## trigonal Fe2Co3Ge (P-3m1), (01-12) surface plane
DFT-r2SCAN results
work function: 4.8 eV

## Y3BCl3 (I4132), (110) surface
DFT-r2SCAN results
work function: 2.6 eV

## Y6GaTe2S3 (C2/m), (11-1) surface
r2SCAN+rVV10 results
work function: 2.3 eV

## trigonal Hf2Rh3Cd (P-3m1), (11-20) surface plane
DFT-r2SCAN results
work function: 4.4 eV